Task: estimate the r²SCAN+rVV10 result for Sr2GaSnP (P21/m).
Answer: reflectance at 450 nm 38 %, reflectance at 550 nm 38 %, reflectance at 633 nm 39 % and reflectance at 650 nm 39 %